According to optB88-vdW, tin hafnium oxide (SnHfO3) in R-3 (-1.5% biaxial strain in the (0001) plane) has a hole mass (harmonic mean over directions) of 0.585 m_e, an energy relative to the unstrained cell of 5.035 meV/atom and a mean in-plane stress, positive in tension of -3.092 GPa.
At the GFN1-xTB (tight binding) level, WMoS3Se in P3m1 (+2.4% biaxial strain in the (0001) plane, other dimensions held) (remark: doubtful: it relaxed to a cell whose proportions differ from the given one's by over 8%) shows a computed smallest direct gap of 1.316 eV.
At the HSE06+D3(BJ) level, ilmenite-type MgSnO3 in R-3 shows a computed smallest direct gap of 4.639 eV.
At the r2SCAN+rVV10 level, Sn4C3Ge in R3m (+2.4% biaxial strain in the (0001) plane) shows a computed band gap of 0.00 eV.